First-principles data

crystal  space group  case  method  remark  result  measured
CsV8MoSn6Sb5  Cmmm, No. 65  -  r2SCAN+rVV10  -  bulk modulus B 52 GPa  -
Tm2Ru2Sn  P4/mbm  (201) surface  r²SCAN  -  r2SCAN molecular adsorption energy of N2 -1.45 eV  -
SrSiBH  P3m1, No. 156  -  G0W0 from r2SCAN (with r2SCAN's spin-orbit coupling added)  -  computed lowest direct G₀W₀ quasiparticle gap including SOC 1.69 eV; computed ΔE_g (direct minus fundamental, SOC-corrected G0W0) 0.77 eV  -
intermetallic HfTaCo3Ga  Cmc21, No. 36  -  r²SCAN  the magnetic order is undecided  magnetization M 0.00 μB per atom  -
Hf2TaO5N  P21/c, No. 14  -  r²SCAN  -  magnetization M 0.00 μB per atom  -
HeLu12N6  P-6m2, No. 187  -  r²SCAN  the magnetic order is undecided  largest atomic magnetic moment 0.29 μB; volume magnetization μ_0M 0.09 T; magnitude of the spin polarization at the Fermi level 7 %; FM stabilisation energy against the most favourable competing order -0.2 meV per magnetic atom  -
Hf2TaO2N3  Cmcm, No. 63  -  HSE06  -  magnetization M 0.00 μB per atom  -
K2AgSbO4  P4/mmm, No. 123  -  HSE06  -  computed direct gap E_g^dir 2.05 eV; computed E_g (with SOC) 1.42 eV  -
GeTe  P63mc, No. 186  -  r2SCAN+rVV10  -  D_calc 4.45 g cm⁻³; energy relative to competing phases 156 meV per atom; cohesive energy of the solid 3.18 eV atom⁻¹  GeTe (R3m): cohesive energy 589 kJ/mol (heats of formation); GeTe (rhombohedral, low-temperature, R3m): density 6.2 g/cm³ (experimental density)
Ca4SnAs4  P-421c  -  HSE06  -  computed direct gap E_g^dir 1.34 eV; computed E_g (with SOC) 1.25 eV  -
normal spinel MgAl2O4  -  -  GGA-PBEsol  -  magnetization M 0.00 μB per atom  -
CoZnB  Cmcm  (150) surface  r²SCAN  -  E_surf 1.46 J/m²  -